Simulation summary

Compound & System & Theory & Remark & Binding energy (positive if bound) relative to a free SH radical (charge 0 before and after) [eV] & Binding energy (positive if bound) relative to a free SH radical (Fermi level at the VBM of Si0.75Ge0.25) [eV] & Binding energy (positive if bound) relative to a free SH radical (Fermi level at mid-gap of Si0.75Ge0.25) [eV] & Binding energy (positive if bound) relative to a free SH radical (Fermi level at the CBM of Si0.75Ge0.25) [eV] \\
\hline
SiO₂/Si₀.₇₅Ge₀.₂₅(110) strained to Si & Si dangling bond (backed by three Si, a centre of the Pb family) with added SH near the interface, 0.8 Å into the Si0.75Ge0.25 from interface 2 & DFT-HSE06 & one site in one model; the site was built around H, so may be tight; a lower structure may be missing; not checked against measurements & 1.74 & 1.74 & 1.74 & 1.70 \\